Computed values

1. BaZn2SnGe (space group Imm2): r²SCAN density of states within about 0.2 eV of the Fermi energy 0.226 states/eV per atom, direction-averaged Drude plasma frequency 3.269 eV, bulk resistivity × MFP, directional mean 31.48 10⁻¹⁶ Ω m²
2. Mg₂Sc₆BO (space group Fm3̄m, cubic): PBEsol (remark: doubtful: the average over energy may be far from the value at the Fermi level itself, and can even change the other way) density of states within about 0.2 eV of the Fermi energy 1.301 states/eV per atom
3. InGa₃NAs₃ (space group Pm, monoclinic), +2% biaxial strain in the (010) plane: LDA density of states within about 0.2 eV of the Fermi energy 0.081 states/eV per atom, E_strain 8.615 meV/atom, mean in-plane normal stress in the tension-positive convention 3.284 GPa
4. Ta₂VCo₂Cu (space group C2/m, monoclinic): r²SCAN density of states within about 0.2 eV of the Fermi energy 1.048 states/eV per atom